Calculated properties

At the r2SCAN ΔSCF on r2SCAN+rVV10 geometries level, a surface Mg atom (bonded to 5 O; 2.2 Å below the adsorbate-free surface's top heavy atom) beside intact adsorbed Si2Cl6 on clean MgO(100) (coverage 0.71 per nm²) (remark: its lab check passed, but had no case like this; a bond of the surface opens) shows a Mg 2p3/2 core-level shift with respect to the substrate line of 0.47 eV, an initial-state part of BE(Mg 2p3/2) − BE(substrate Mg 2p3/2) of 0.50 eV and a final-state contribution to the Mg 2p3/2 core-level shift relative to the substrate peak of -0.03 eV.